DFT results

r²SCAN+rVV10 run on orthorhombic Sr5Ge2P6 (Pbam, orthorhombic) finished: computed bandgap = 0.00 eV
r2SCAN meta-GGA run on rhombohedral Ca2LaNiPt8 (R-3m, rhombohedral) finished: computed bandgap = 0.00 eV
HSE06 hybrid DFT run on C9H11ClCu2O10 (Cmcm) finished: computed bandgap = 4.00 eV
HSE06 hybrid DFT run on monoclinic Cu3F8 (P21/c, monoclinic) finished: computed bandgap = 2.46 eV
HSE06 hybrid DFT run on orthorhombic Sr2ZnO3 (Immm, orthorhombic) finished: computed bandgap = 2.41 eV
HSE06 hybrid DFT run on PbZrF6 (Cmme) finished: computed bandgap = 6.57 eV
HSE06 hybrid DFT run on cubic Li3Bi (Fm-3m) finished: computed bandgap = 0.80 eV; vs experiment: band gap = 0.7 eV (thermal gap)
HSE06 hybrid DFT run on CrMoO4 (Cmmm) finished: computed bandgap = 0.82 eV
HSE06 hybrid DFT run on tetragonal Rb2PaPuO6 (P4/mmm, tetragonal) finished: computed bandgap = 2.66 eV
r2SCAN meta-GGA run on Ti2ZnB2 (Cmmm) finished: computed bandgap = 0.00 eV
HSE06 hybrid DFT run on monoclinic SrVN2 (P21/c, monoclinic) finished: computed bandgap = 1.46 eV
r²SCAN+rVV10 run on C8H14Cl2Cu2N4S2 (P21/c) finished: computed bandgap = 1.53 eV
HSE06 hybrid DFT run on monoclinic C8H2Cl2O4Zn (P21/c, monoclinic) finished: computed bandgap = 4.00 eV
HSE06 hybrid DFT run on PdInTiTe3 (P21/m) finished: computed bandgap = 0.00 eV
r2SCAN meta-GGA run on rhombohedral La4Zn2Ga (R-3m, rhombohedral) finished: computed bandgap = 0.00 eV
HSE06 hybrid DFT run on orthorhombic RbGd2AgS4 (Cmcm, orthorhombic) finished: computed bandgap = 2.24 eV
HSE06 hybrid DFT run on FrGdZnSe3 (Cmcm) finished: computed bandgap = 3.00 eV
GW (G0W0@r²SCAN) run on monoclinic ordered AgAlSe1.5S0.5 (C2, monoclinic) finished: computed bandgap = 2.81 eV
HSE06 hybrid DFT run on trigonal CoMnIO6 (P-31c, trigonal) finished: computed bandgap = 3.36 eV
HSE06 hybrid DFT run on SbS8Cl3 (P-1) finished: computed bandgap = 3.51 eV
HSE06 hybrid DFT run on orthorhombic RbCuScTe3 (Cmcm, orthorhombic) finished: computed bandgap = 0.00 eV
HSE06 hybrid DFT run on NiPt5 (P-62m) finished: computed bandgap = 0.00 eV
r2SCAN meta-GGA run on orthorhombic RaGdCuS3 (Cmcm, orthorhombic) finished: computed bandgap = 1.52 eV
HSE06 hybrid DFT run on SrPuV2O8 (I-4m2) finished: computed bandgap = 3.18 eV
HSE06 hybrid DFT run on NaSr3Gd(PO4)3F (P-3) finished: computed bandgap = 7.26 eV
r²SCAN+U+rVV10 run on C12H20CoN2O12 (P-1) finished: computed bandgap = 2.49 eV
HSE06 hybrid DFT run on cubic Ca6BiO8 (Fm-3m, cubic) finished: computed bandgap = 0.00 eV
HSE06 hybrid DFT run on triclinic NaSn(C2O4)F·H2O (P-1, triclinic) finished: computed bandgap = 3.91 eV
HSE06 hybrid DFT run on monoclinic Cs3Rb3Zn2O5 (Cm, monoclinic) finished: computed bandgap = 3.05 eV
HSE06 hybrid DFT run on monoclinic LaMgNiFeO6 (Pc, monoclinic) finished: computed bandgap = 0.42 eV
HSE06 hybrid DFT run on monoclinic CaLa2IrO6 (P21/c, monoclinic) finished: computed bandgap = 1.54 eV
HSE06 hybrid DFT run on rhombohedral Sr6ScAl(BO3)6 (R-3, rhombohedral) finished: computed bandgap = 6.90 eV